First-principles data

- Tl2SeO3 [C2/m, #12]: r2SCAN + SOC SOC-induced valence-band spin splitting 0.00 meV, coefficient α of the SOC-induced valence-band spin splitting 0.00 eV Å, spin splitting of the conduction band 0.00 meV, coefficient α of the linear-in-k spin splitting in the conduction band 0.00 eV Å
- CaPdF4 [I4/mcm, #140]: r2SCAN + SOC SOC-induced valence-band spin splitting 0.00 meV, coefficient α of the SOC-induced valence-band spin splitting 0.00 eV Å, spin splitting of the conduction band 0.00 meV, coefficient α of the linear-in-k spin splitting in the conduction band 0.00 eV Å
- PbZrO3 [Cm, #8]: r2SCAN + SOC SOC-induced valence-band spin splitting 11 meV, coefficient α of the SOC-induced valence-band spin splitting 0.36 eV Å, spin splitting of the conduction band 24 meV, coefficient α of the linear-in-k spin splitting in the conduction band 0.38 eV Å
- C16H10BrFO [P-1]: r2SCAN + SOC SOC-induced valence-band spin splitting 0.00 meV, coefficient α of the SOC-induced valence-band spin splitting 0.00 eV Å, spin splitting of the conduction band 0.00 meV, coefficient α of the linear-in-k spin splitting in the conduction band 0.00 eV Å
- Rb2TlZrOF5 [I4mm, #107]: r2SCAN + SOC SOC-induced valence-band spin splitting 0.00 meV, spin splitting of the conduction band 37 meV, coefficient α of the linear-in-k spin splitting in the conduction band 0.25 eV Å
- C2H14N2O16P4Sc2 [P2/c]: r2SCAN + SOC SOC-induced valence-band spin splitting 0.00 meV, coefficient α of the SOC-induced valence-band spin splitting 0.00 eV Å, spin splitting of the conduction band 0.00 meV, coefficient α of the linear-in-k spin splitting in the conduction band 0.00 eV Å
- PbAc2I2 [R-3m, #166]: r2SCAN + SOC SOC-induced valence-band spin splitting 0.00 meV, coefficient α of the SOC-induced valence-band spin splitting 0.00 eV Å, spin splitting of the conduction band 0.00 meV, coefficient α of the linear-in-k spin splitting in the conduction band 0.00 eV Å
- KNa2POS3 [Cm]: r2SCAN + SOC SOC-induced valence-band spin splitting 0.00 meV, spin splitting of the conduction band 0.00 meV
- PbCdF4 [P4/mmm, #123]: r2SCAN + SOC SOC-induced valence-band spin splitting 0.00 meV, coefficient α of the SOC-induced valence-band spin splitting 0.00 eV Å, spin splitting of the conduction band 0.00 meV, coefficient α of the linear-in-k spin splitting in the conduction band 0.00 eV Å
- Cs2Te3 [Cmc21]: r2SCAN + SOC SOC-induced valence-band spin splitting 31 meV, spin splitting of the conduction band 0.00 meV, coefficient α of the linear-in-k spin splitting in the conduction band 0.11 eV Å
- SrSnSiO5 [C2/c]: r2SCAN + SOC SOC-induced valence-band spin splitting 0.00 meV, coefficient α of the SOC-induced valence-band spin splitting 0.00 eV Å, spin splitting of the conduction band 0.00 meV, coefficient α of the linear-in-k spin splitting in the conduction band 0.00 eV Å
- C2H3N [Cmc21, #36]: r2SCAN + SOC SOC-induced valence-band spin splitting 0.00 meV, spin splitting of the conduction band 0.00 meV
- ordered Na0.25Li0.75VO3 [C2, #5]: r2SCAN + SOC SOC-induced valence-band spin splitting 0.00 meV, spin splitting of the conduction band 1 meV
- Zn3AsICl2 [Pm, #6]: r2SCAN + SOC SOC-induced valence-band spin splitting 0.00 meV, coefficient α of the SOC-induced valence-band spin splitting 0.06 eV Å, spin splitting of the conduction band 0.00 meV, coefficient α of the linear-in-k spin splitting in the conduction band 0.12 eV Å
- Rb2Ag2ThS4 [C2/m, #12]: r2SCAN + SOC SOC-induced valence-band spin splitting 0.00 meV, coefficient α of the SOC-induced valence-band spin splitting 0.00 eV Å, spin splitting of the conduction band 0.00 meV, coefficient α of the linear-in-k spin splitting in the conduction band 0.00 eV Å
- Tl3Co(NO2)6 [Fm-3, #202]: r2SCAN + SOC SOC-induced valence-band spin splitting 0.00 meV, coefficient α of the SOC-induced valence-band spin splitting 0.00 eV Å, spin splitting of the conduction band 0.00 meV, coefficient α of the linear-in-k spin splitting in the conduction band 0.00 eV Å